ordered Mg0.8Zn0.2S0.2Se0.8 (P1, No. 1) (uniaxially strained by -1% along [001]) was studied in HSE06, where its theoretical band gap equals 3.5 eV. Within PBEsol, CoNiRu3Si5 (P4mm, No. 99) (pressure: 8 GPa) is found to have a volume per atom of 11 Å³/atom. LiAgC2 (P-6m2) (+3% biaxial strain in the (0001) plane, other dimensions held) was studied in MN15-L, where its direction-averaged hole mass mh (harmonic mean) equals 1.404 m0. Within PBEsol, As2CsMg3SbZn (Pmm2, No. 25) is found to have a direction-averaged hole mass mh (harmonic mean) of 0.300 m0.